Calculated properties

r2SCAN predicts that the (F_O–V_Zn) defect complex in ZnO (zinc(II) oxide) (net spin 2 μB at charge +1 and 1 μB at charge 0) (remark: one charge would lose its carrier to a band; depends on the cell's size; such values missed their lab check) has a full width at half maximum of the emission band at 0 K for electron capture at charge +1 of 0.29 eV.
r2SCAN+rVV10//rev-vdW-DF2 predicts that the decomposition of AlH(CH3)2* to Al(CH3)2* + H* over Al/Sc-terminated Al3Sc(111) in the presence of preadsorbed atomic bromine (8.6 atoms/nm²) (1.16 nm² cell) (remark: the same calculation in rev-vdW-DF2 missed its lab check on clean surfaces' barriers; the saddle has no imaginary mode on a rigid slab; any barrier to entering the layer is left out) has a transition-state energy relative to the gas-phase reactant of -0.93 eV.
ωB97M-V/SMD//B3LYP-D4 predicts that the Si–O cleavage reaction Si(OSiH3)2(CH3)–OSiH3 + HF2⁻ + NH4⁺ in water (cluster model of low-κ OSG) (3 further explicit waters, etchant at 1 mol/L, its parts already together, associative path) (remark: this method missed its lab check; the change with temperature is unreliable) has a log₁₀(k_TST/s⁻¹) per bond (80 °C, [preassociated etchant] = 1 M) of 1.9.
r2SCAN gives As on N's site next to Be on Ga's site in wurtzite GaN (P63mc) (charge +1, Cs symmetry, local vibrational mode: the 6th highest of 7, in a phonon gap) (remark: its lab check passed, but had no case like this; the structure may be metastable in r2SCAN; the structure changed as it relaxed) a harm. freq. of 394 cm-1.